At the r2SCAN+rVV10 level, magnesium dibromide (MgBr2) (space group No. 164) shows an average volume per atom of 26 Å³/atom.
At the DFT (r2SCAN) level, sodium yttrium oxide (NaYO2) (space group No. 166) shows an E_compound − E_competing phases of 10 meV atom⁻¹.
According to r2SCAN (on a learned potential's structures, which DFT didn't relax again where its forces were small, with any size correction from that potential's own relaxations), Na2O (space group Fm-3m) (ion: Na, by: vacancy, directions: 3) has a 3D Na vacancy migration barrier of 0.24 eV.
At the HSE06+D3 level, gallium monosulfide (GaS) (space group No. 166) shows a formation energy of -0.8 eV per atom. Experiment gives GaS (P63/mmc) a formation enthalpy of -209.2 kJ/mol (298.15 K).
According to HSE06+D3, Li4B3N3Te2 (space group No. 150) has a magnetic moment of 0.0 μ_B/atom.
At the DFT (r2SCAN) level, SrSn2S3 (space group No. 164) shows a computed band gap of 0.8 eV.
At the r2SCAN+U ΔSCF, scaled to measurement level, KMgP (space group P4/nmm) shows a lowest Eu²⁺ 4f–5d absorption energy of 2.58 eV and a photon energy of the Eu²⁺ 5d–4f luminescence of 2.22 eV.
According to RPBE, the (001) face of ReRh2Pt (space group No. 51) has a DFT-RPBE adsorption energy E_ads of N of 0.79 eV, a DFT-RPBE adsorption energy E_ads of O of 1.42 eV and a nitrogen adsorption energy minus oxygen adsorption energy calculated with the RPBE functional of -0.62 eV.
At the hybrid DFT (HSE06) level, RbYSe2 (space group No. 166) shows a computed band gap of 2.8 eV.
At the r2SCAN+rVV10 level, the (110) face of ThIrGe3 (space group No. 107) shows a surface energy of 1.3 J m-2.
At the r2SCAN+rVV10 level, BaOsO5 (space group P4) (no spin) shows a volumetric mass density of 6.36 g/cm^3 and a cohesion energy of 5.26 eV per atom.
At the DFT (r2SCAN) level, orthorhombic dicobalt phosphide shows a magnetic moment of 0.0 μ_B/atom.
According to VASP (PBE) and PyCCE, the NV⁻ defect with one side germanium atom in cubic SiC strained by (−2, −2, 0)% and containing 2.24% carbon-13 and 2% silicon-29 has a contact hyperfine parameter a for ¹³C on site C1 of 66.1 MHz, a number of nuclear memories per center of 0.376, an effective transverse relaxation time T_2* of 2.24 µs and a transverse relaxation time T_2 of 1.47 ms.
At the DFT (r2SCAN) level, NbZnB (space group No. 63) shows a formation energy of -0.4 eV per atom.
At the PBEsol against the same mixture level, WCoP (space group No. 62) (compare: mixture) shows a PBEsol decomposition energy ΔE_decomp (compound minus competing-phase mixture) of -59 meV atom⁻¹.
According to DFT (PBE), SrCu2Ga (space group No. 166) has a formation energy of -0.3 eV per atom.
At the learned potential, on a structure that it relaxed and DFT didn't level, the (010) face of Fe2TlAs2 (space group No. 63) shows a ΔE_ads of C* (MLFF energy, MLFF-optimised geometry) of 2.66 eV, a ΔE_ads of O* (MLFF energy, MLFF-optimised geometry) of 1.28 eV and an E_ads(C) − E_ads(O) (MLIP relaxation and energies) of 1.38 eV.
At the a learned potential, on slabs that it relaxed and DFT didn't level, Ca2PI (space group No. 166) shows a Wulff-averaged surface energy from slabs optimized by a machine learning interatomic potential without DFT relaxation of 0.51 J m-2, a percentage area of the dominant form in the equilibrium habit, from slabs optimised with a machine-learned interatomic potential and not DFT of 69 %, a Wulff shape flatness (MLIP-relaxed slabs, no DFT relaxation) of 1.42, a Wulff shape elongation (MLIP-relaxed slabs, no DFT relaxation) of 1 and a Wulff particle sphericity Ψ (surface slabs relaxed by a machine-learning force field, not DFT) of 0.84.
At the band alignment in G0W0 (on r2SCAN's bands) level, the (100) face of NbOCl2F (space group No. 36) shows an ionisation potential of the most stable crystal face from one-shot GW of 9.65 eV and a depth of the G0W0 quasiparticle conduction band edge below the vacuum level of 5.89 eV.
At the r2SCAN+D4 level, GaAlS3 (space group P-3m1) shows a formation energy of -1.0 eV per atom.
At the DFT (r2SCAN) level, CuBSeS (space group Pna21) shows an average volume per atom of 16 Å³/atom.
At the DFT (r2SCAN) level, CdZn3Se4 (space group No. 215) shows a bulk modulus B_0 of 61 GPa.
At the DFT (PBE) level, the (0001) surface of alpha-Ta2C (space group P-3m1) shows a surface energy of 2.9 J m-2.
According to DFT (r2SCAN), the (103) surface of KNiAs (space group Pnma) (remark: perhaps lowered by a distortion) has a surface energy of 0.4 J m-2.